First-principles data

## germanium dangling bond with two Si back-bonds and one Ge back-bond near the SiO2/Si0.5Ge0.5(001) interface, Si0.5Ge0.5 relaxed, 1.4 Å into the Si0.5Ge0.5 from interface 1, total charge 0, reaction: Ge• + HF → Ge-F + H
r2SCAN+rVV10 results
remark: one path at one site in one model; not checked against measurements
reaction energy referenced to isolated reactants, with the products fully separated: 1.20 eV